DFT results

crystal; system; theory; static relative permittivity
wolframite-type indium orthovanadate; +0.75% biaxial strain in the (100) plane; PBEsol; 32.2